According to r2SCAN meta-GGA, Sr4AlRuO8 (strontium aluminum ruthenium oxide) in No. 65 (temp. 600 K) has a κ_ph of 3.5 W/(m·K), a lattice thermal conductivity without isotope scattering of 3.5 W/(m·K), a phonon thermal conductivity for a grain size of 100 nm of 2.9 W/(m·K), a lattice contribution to the thermal diffusivity of 1.2 mm²/s, a C_V of 2.95 MJ/(m³ K) and a heat-capacity-weighted relative anharmonic linewidth (% of phonon frequency) of 4.6.